Computed values

Crystal	Symmetry	Case	Theory	Magnetic moment [μ_B/atom]
PbVO4	No. 65	on the lattice of VSnO4	LAK	0.17